Computed values

crystal, space group, system, functional, remark, result
gas-phase dissociation AlH2Ph → AlH2 + Ph, -, -, r²SCAN-D4//ωB97X-D3(BJ), not checked against measurements, bond cleavage energy at 0 K 3.66 eV
diffusion of the Ti self-interstitial along the coincidence interface of C54 TiSi2(001) with bcc Ta(110), -, "matched at 6:15 surface cells, rotated by 10.7°, Ta strained by 1.6% and 0.2%, with a the shortest axis and c the longest", DFT (PBEsol), the same calculation in r2SCAN missed its lab check; an idealized interface; a path might leave an antisite behind, "excess migration barrier over bulk for the easiest direction 1.27 eV; migration barrier in the easiest direction minus the bulk's, plus the segregation energy -1.79 eV"
gas-phase DEA reaction ZrHCl₃ + e⁻ → ZrHCl₂ + Cl⁻, -, -, CCSD(T)//ωB97X-D3(BJ), not checked against measurements, thermochemical threshold E_th(0 K) 1.57 eV
Ga vacancy with added H near the interface of amorphous SiO2 on amorphous InGaZnO4 (model 2), -, "z = 2.4 Å into amorphous InGaZnO₄, with z = 0 at interface 1", r2SCAN meta-GGA, one site in one model; the defect moves or rebonds away from this site; includes a wider rearrangement of the stack; not checked against measurements, "H dissociation energy to interstitial H 5.0 Å into a-InGaZnO₄, E_F at the CBM of a-InGaZnO₄ 1.07 eV"
amorphous In-Ga oxide (In:Ga = 2:1), -, "In atom (bonded to 5 O; to 4 O without the defect; 3.53 Å from the defect) at interstitial H (charge -1; as H on metal; nearest metals Ga at 1.5 Å, Ga at 2.6 Å, Ga at 2.9 Å, In at 2.9 Å and In at 3.3 Å)", LAK on r²SCAN geometries, "such values missed their lab check, which had only other elements; a learned potential made the glass; usually not the lowest form at this charge; includes a lasting rearrangement of the glass", ¹¹⁵In C_Q -269 MHz
bare W(110), -, "surface W atom (bonded to 10 W, and to C of the adsorbate; level with the adsorbate-free surface's top heavy atom) beside intact adsorbed imidazole, coverage 0.88 per nm²", RPBE ΔSCF on r²SCAN+rVV10 geometries, "its lab check passed, but had no case like this", "W 4f7/2 BE (vs. E_F, one-point calibration to experiment) 31.14 eV; W 4f7/2 CLS relative to the substrate component -0.25 eV"
hydroxyl-terminated beta-Ga₂O₃ (010) surface carrying 5.8 OH/nm² at terminal sites and 5.8 OH/nm² at bridging sites, -, surface Ga atom (bonded to 6 O; 3.2 Å below the surface's top heavy atom; one of 4 alike), PBEsol ΔSCF on r²SCAN+rVV10 geometries, "its lab check passed, but had no case like this; its calibration, in a metal, may not carry over", "Ga 2p3/2 BE (vs. E_vac, one-point calibration to experiment) 1122.24 eV"
CF₂ICF₂ + I channel of gas-phase CF₂ICF₂I dissociation, -, "parent molecule: tetrafluoro-1,2-diiodoethane", PBE0-D3(BJ)//ωB97X-D3(BJ), not checked against measurements, bond cleavage energy at 0 K 2.06 eV
Mo(HBr)N adsorbed on the Mo/N-terminated (001) surface of β-Mo₂N, -, -, optB88-vdW//rev-vdW-DF2, the same calculation in rev-vdW-DF2 missed its lab check, "ΔE_f [Mo(s), HBr(g), NH₃(g), H₂(g) reference] 0.39 eV"
nitrogen incorporated in place of oxygen in an amorphous In-Ga-O network (In-to-Ga ratio of 1 to 2), -, "O site with bonds to Ga (1.84, 1.88 Å) and In (2.17 Å) before defect formation, ε_F at the CBM, μ = ½E(N₂) and ½E(O₂)", r2SCAN meta-GGA, "a learned potential made the glass; not checked against measurements, and a related check on crystals missed; one site in one model", formation energy in charge state -1 4.04 eV
splitting of chemisorbed AlHF₂ into adsorbed AlHF and a fluorine adatom on Al-terminated Al₃Ta(110), -, -, r²SCAN+rVV10//rev-vdW-DF2, this method puts whole depositions too far uphill, reaction energy with each species adsorbed separately 0.83 eV
relaxed Si₀.₅Ge₀.₅(001) capped with SiO₂, -, "Ge dangling bond (backed by two Si and one Ge) (charge -1; 1.0 Å into the Si0.5Ge0.5 from the interface; nearest its centre are Ge at 0.0 Å, Si at 2.4 Å and Si at 2.5 Å) in a stack", PBEsol on HSE06 geometries, atoms' shifts narrowly missed their lab check; one small model of the interface; the alloy is an ordered stand-in, "defect-induced initial-state ΔE_B(Ge 2p) for one atom at a distance of 0.0 Å from the defect center -0.98 eV; defect-induced initial-state ΔE_B(Si 2p) for one atom at a distance of 2.4 Å from the defect center -0.49 eV; defect-induced initial-state ΔE_B(Si 2p) for one atom at a distance of 2.5 Å from the defect center -0.49 eV; defect-induced initial-state ΔE_B(Ge 2p) for one atom at a distance of 2.5 Å from the defect center -0.52 eV; defect-induced chemical shift of the oxygen 1s binding energy (initial state, one atom, lower-valued of 2 environments at 3.1 Å from the defect centre) -0.44 eV; defect-induced chemical shift of the oxygen 1s binding energy (initial state, one atom, higher-valued of 2 environments at 3.1 Å from the defect centre) -0.34 eV"
amorphous phase of In-Ga-Zn-O with 3:1:1 cation stoichiometry, -, "Ga atom (bonded to 4 O; 3.12 Å from the defect) at interstitial H (charge +1; as a hydroxyl; nearest metals In at 2.6 Å, In at 2.7 Å, In at 2.8 Å, Ga at 2.8 Å and In at 3.0 Å)", HSE06 on r²SCAN geometries, such values missed their lab check; a learned potential made the glass, ⁷¹Ga NMR quadrupolar coupling parameter C_Q 11.1 MHz
single Zn atom on freestanding pristine monolayer 1T-HfSe₂, -, -, rev-vdW-DF2 on r²SCAN+rVV10 geometries, the same calculation in r2SCAN+rVV10 missed its lab check, "E_bind at the most favourable binding site, free-atom reference, positive when bound 0.16 eV"
"I-adsorbed NiSi(010) (7.1 atoms/nm² on the bare surface, Pnma setting with b shortest)", -, "removal of one surface atom as NiI(g), 1.13 nm² supercell", rev-vdW-DF2//r²SCAN+rVV10, "not checked against measurements; a rebuilt layer, which a real surface needn't reach; an upper bound; the starting surface has a lower form", "ΔE_rem (minimum over sites found, any ligands supplied by the surface) 5.03 eV"
Al1 C1 Ti2, #194, "point defect Bᵢ, ground-state site, B–Al coordination number 3, boron uptake from B₂H₆ with H₂ evolution", RPBE on rescaled r²SCAN geometries, not checked against measurements, dissolution energy neglecting zero-point vibrations 0.52 eV; energy of solution corrected for zero-point vibrations using r2SCAN frequencies 0.17 eV
polar orthorhombic (Pca21) ZrO₂ with Ti on 6.25% of the cation sites, -, "one Zr₃₀Ti₂O₆₄ quasi-random supercell as a single-domain (111) film, equibiaxial strain of -1%, Voigt axes set with 1 on the long axis and 3 on the polarization vector counted from the fluorite structure", DFT-LDA, not checked against measurements, elastic constant C44 87 GPa; elastic constant C55 96 GPa; elastic constant C66 135 GPa
(101) face of alpha-cristobalite SiO₂ carrying 4.9 hydroxyls per square nanometre as single silanols, -, "Cl atom (in Cl2OV; bonded to V; one of 2 alike) of the adsorbed product of the step O-H* + VOCl3 → O-VOCl2* + HCl, surface coverage 0.61 nm⁻²", r²SCAN on r²SCAN+rVV10 geometries, the product may have lower forms, "ground-state q_Bader(Cl) -0.44 e; QTAIM charge of Cl in the presence of the core hole, including the hole's charge 0.15 e; Bader electrons gained by the adsorbate upon core-hole creation (overestimates the charge transfer) 0.21"
InGaZnO₄ in a low-density amorphous state at 5.53 g/cm³, -, "In atom (bonded to 5 O; 3.97 Å from the defect) at an O vacancy (charge +2; the missing O was bonded to 2 In and 1 Ga; nearest metals In at 2.1 Å, In at 2.5 Å, Ga at 2.6 Å, Ga at 3.2 Å and Zn at 3.6 Å)", r2SCAN meta-GGA, "such values missed their lab check, which had only other elements; a learned potential made the glass; includes a lasting rearrangement of the glass; the sign means little, as η is near 1", ¹¹⁵In C_Q 246 MHz; EFG tensor asymmetry 0.99
OH-terminated a-MoO₃ (4.1 OH/nm²) as a model for molybdenum native oxide, -, "Hf(NO3)4 adsorbed, surface cell area 1.46 nm²", r²SCAN+rVV10, one patch of a glass that a learned potential made, minimum Hf(molecule)–O(surface) distance 2.19 angstrom; minimum O(molecule)–H(surface) distance 1.93 angstrom; largest Hf-O bond stretch on adsorption 5 %; net molecular charge in the adsorbed state (Bader partitioning) -0.05 e
methylated silica glass (SiCOH) with equal numbers of methyl groups and Si atoms (simulation cell Si₂₂C₂₂O₃₃H₆₆), -, "reaction Si-O + HCl → Si-Cl + H-O of one molecule with one Si-O bond, reactant complex at a single typical site: bond length 1.63 Å, Si under attack with 3 O and 1 C neighbors, departing O with 2 Si neighbors and a bond angle of 133°", r²SCAN+rVV10, the glass is a bond-switching model, distance between the attacked Si and the leaving O 1.65 angstrom; distance between the attacked Si and the Cl of the molecule 3.80 angstrom; distance between the Cl of the molecule and the transferred H 1.30 angstrom; distance between the leaving O and the transferred H 1.85 angstrom
amorphous Si3N4 with 4.3 NH2 and 4.3 NH per nm², -, "reaction Ru(dmbd)(CO)3 → Ru(dmbd)(CO)2* + CO (Ru(dmbd)(CO)3 = tricarbonyl(2,3-dimethylbutadiene)ruthenium) at a full inhibitor layer of butanal (bound by butanal → C4H8O*; 0.9 per nm²), 1.16 nm² cell, gas at 10 Pa", transition-state theory on r²SCAN+rVV10, "not checked against measurements; from a constrained structure, not a true saddle; its edge-sharing tetrahedra may be unusually reactive; one patch of a glass that a learned potential made; the constraint may raise the top; the slab has a lower form; the true top may be higher; with estimated vibrations", Arrhenius activation energy referenced to the adsorbed state at 250 °C 1.94 eV; log10 of the prefactor of the reaction from the adsorbed state in s⁻¹ at 250 °C 14.2; log10[k(250 °C)/s⁻¹] for the adsorbed precursor state reacting -4.5; log10 of the reactive uptake coefficient at 250 °C -17.0
free-standing 2H-WSe₂ monolayer containing Ta_W beside V_Se, -, -, dielectric-dependent range-separated hybrid r²SCAN, such values missed their lab check, (-/0) acceptor level above the valence band 0.84 eV; (-/0) acceptor level below the conduction band 1.73 eV; (0/-1) charge transition level relative to the vacuum level -4.92 eV
wurtzite GaN, -, "nearest-neighbor In_Ga–Va_N pair, spin magnetic moments of 0 and 1 μB in charge states +1 and 0, respectively", DD-r²SCAN + one-dimensional multiphonon theory with HSE06 coupling, "the carrier changes its orbital on the way; from an extrapolated curve; other routes probably dominate; such values missed their lab check badly, and real capture can be far faster", "electron capture cross-section σ_n at 300 K via direct multiphonon emission, defect charge q = +1 before capture 8.1e-16 cm²"
HfSb, Cmcm, "r2SCAN structure, axes a < b < c", HSE06 hybrid DFT, -, v_F (Fermi-surface average) 3.52 ×10⁵ m/s
"Si(100)-(2×1), with one OH and one H on each dimer, and every OH on the same side of the row", -, "HfCl4 adsorbed, 1.18 nm² cell, gas at 10 Pa", transition-state theory on rev-vdW-DF2//r²SCAN+rVV10, not checked against measurements, "base-10 logarithm of the equilibrium fractional coverage of the intact adsorbate at 250 °C, without reactions -4.4"
Hf1 O2, #29, "nearest-neighbor Ti_Hf–Oᵢ pair, global-minimum configuration found for each charge state", r2SCAN meta-GGA, not checked against measurements, "lowest principal value of the elastic dipole tensor for q = +2, E_F = E_VBM (positive = expansive) -3.9 eV; intermediate principal component of the defect elastic dipole in charge state +2, Fermi energy at the valence-band maximum, positive for a defect that expands the host 0.5 eV; largest elastic dipole eigenvalue at charge +2, Fermi energy at the valence-band maximum (positive if the lattice expands) 15.4 eV"
the reaction TaI4* → TaI3* + I* on Si-terminated TaSi2(10-12), -, -, harmonic transition-state theory on RPBE//rev-vdW-DF2, the surface itself rearranges, "log10(k_rev/s⁻¹) at 300 °C, per site at unit coverages 9.2"
B4 Ir3 Zr1, #176, structure optimized with r2SCAN, r²SCAN + Boltzmann transport with a constant mean free path, this method missed its lab check; so anisotropic that a polycrystal's value can lie far from the mean, apparent carrier conc. n_Hall at 295 K (from magnitude of avg. R_H) 2.50 ×10²² cm⁻³; 295 K Hall mobility per nm of MFP 1.31 cm² V⁻¹ s⁻¹
gaseous SiMe3Br, -, -, PBE0-D3(BJ), -, Si-C bond length (central atom to ligand) 1.862 angstrom; Si-Br bond length (central atom to ligand) 2.248 angstrom; IAO charge on the central Si 1.15 e; Q_Bader of the central Si 2.81 e
"distorted, bare (100) slab of cubic TaN", -, "O atom (bonded to H and C, and to Ta of the surface) of intact adsorbed MeOH, surface coverage 0.65 nm⁻²", r²SCAN+rVV10, "the thin slab distorts; the surface is metastable, as it has a lower form", O–H bond length 0.98 angstrom; O–C bond length 1.44 angstrom; d(O–Ta_surf) 2.23 angstrom; z coordinate relative to the highest non-hydrogen atom of the slab without adsorbate 1.6 angstrom
bixbyite In₂O₃, #206, "nearest-neighbor Ga_In–Hᵢ pair, defect charge +1, In site with CN = 6, host d(In–O) = 2.13–2.23 Å", r2SCAN meta-GGA, such values missed their lab check, "O 1s ΔBE (initial state, defective minus perfect crystal, 2-atom average at 3.7 Å from the defect center) 0.28 eV; initial-state ΔBE(O 1s) vs. defect-free crystal (single atom at r = 3.8 Å from defect center) 0.41 eV"